First-principles data

Task: estimate the r2SCAN on r2SCAN+rVV10 geometries result for a surface Ti atom (bonded to 5 O, and to F of the adsorbate; 2.2 Å below the adsorbate-free surface's top heavy atom) beside reacted F2 (split into 2 × F (on Ti)) on chlorinated rutile TiO2(110), with 2.6 terminal Cl and 2.6 bridging Cl per nm² (coverage 0.87 × 10¹⁴ cm⁻²) (remark: other products may be lower; less sure, as electrons probably drifted into a level that the hole pulls down).
Answer: Bader charge of Ti with the core hole (hole charge included) 2.16 e